## Ge dangling bond (backed by two Ge and one Si) with added NH2 near the interface of SiO2 on relaxed Si0.25Ge0.75(001), 0.5 Å into the Si0.25Ge0.75 from interface 2
HSE06 results
remark: one site in one model; shallow levels aren't counted; a lower structure may be missing
lowest-energy charge state over the entire Si0.25Ge0.75 bandgap: 0.00 e